Calculated properties

Within GGA-PBE, orthorhombic LuNiB<sub>4</sub> in Cmmm is found to have a formation energy from the elements of -0.5 eV/atom.

Within r2SCAN meta-GGA, triclinic Ag<sub>5</sub>Re<sub>3</sub>O<sub>12</sub> in P1 (spin-paired calculation) is found to have a formation energy from the elements of -1.2 eV/atom.

Within r²SCAN+rVV10, triclinic NaRuBrF<sub>5</sub> in P-1 is found to have a formation energy from the elements of -2.0 eV/atom.

RuAsSe in P213 was studied in r2SCAN meta-GGA, where its formation energy from the elements equals -0.3 eV/atom.